Formula & Case & Functional & Remark & Harmonic wavenumber (intensity-weighted mean) [cm-1] & Harmonic wavenumber with D in place of H [cm-1] \\
\hline
Q³ α-cristobalite SiO₂(101) surface (4.9 SiOH nm⁻²) & band of the O-H stretch of weakly hydrogen-bonded OH bonded to Si (the higher in wavenumber of 2 such; 2 modes per cell) at the reacting site before the step O-SiMe3* + Al2Me6 → O-Al2Me5* + SiMe4 (earlier: SiMe3(NMe2) binds at O-H and loses NMe2 as HNMe2), supercell cross-section 1.6 nm² & r2SCAN+rVV10 & such values missed their lab check in r2SCAN+rVV10 & 3751 & 2732 \\